When FeSeS (Pmn2₁, no. 31) is calculated with r²SCAN, the computed electronic band gap is 1.00 eV. We ran r²SCAN on Zr₂Co₃Si (P6₃/mmc, no. 194) and found that its computed electronic band gap is 0.00 eV. When SrHf2O4F2 (Pbcn) is calculated with HSE06, the computed electronic band gap is 5.85 eV. When Hf₂TaB₆ (P6/mmm, no. 191) is calculated with GGA-PBE, the computed electronic band gap is 0.00 eV.